Computed values

A 2D sheet of monoclinic ordered Zr0.5Ti0.5Te2 [C2/m] (1 layer) was studied in DFT-LDA (remark: doubtful), where its density of states within about 0.2 eV of the Fermi energy equals 0.356 states/eV per atom.